{"compound": "Cs2ClBr", "space_group": "P4/mmm", "system": "S substituting for Br, under +1.2% of biaxial strain in the (001) plane, 12.5% S", "method": "GGA-PBEsol", "a-axis length [Å]": 4.203, "c [Å]": 8.287, "⟨d⟩ from the doped site to its 14 NNs [Å]": 3.868, "volume change per atom [%]": 0.115}
{"compound": "trigonal Ga₂NP (112̄0) surface", "space_group": "P3m1, no. 156", "system": "film thickness 5.3 Å", "method": "DFT-LDA", "remark": "doubtful: it includes the strain energy of another functional's geometry", "surface energy γ [J m-2]": 0.92}